DFT results

compound & space group & method & calculated E$_{gap}$ [eV] \\
\hline
rhombohedral HfCaO$_{3}$ & R3c, No. 161 & HSE06 hybrid DFT & 6.46 \\